We ran r2SCAN+U on FeMg$_{2}$O$_{6}$Ta (space group P2$_{1}$/m, No. 11) and found that its pressure coefficient of the band gap dE_g/dP is -0.3 meV/GPa, its calculated band-gap deformation potential dE_g/d ln V is 0.05 eV, its calculated volume deformation potential of the minimum direct band gap is -0.21 eV, its normalized volume derivative of the magnetic moment, (V/M)(dM/dV) is 0.06 and its modulus of hydrostatic compression is 183 GPa. We ran r2SCAN+rVV10 on C$_{7}$H$_{12}$N$_{2}$O$_{6}$ (space group P2$_{1}$, No. 4) and found that its electron occupation of the 2p subshell per carbon atom is 2.4, its normalized first moment of the occupied C 2p projected density of states about the VBM is -5.85 eV, its electron occupation of the 1s subshell per hydrogen atom is 0.5, its normalized first moment of the occupied H 1s projected density of states about the VBM is -6.91 eV, its electron occupation of the 2p subshell per oxygen atom is 4.8 and its normalized first moment of the occupied O 2p projected density of states about the VBM is -4.28 eV.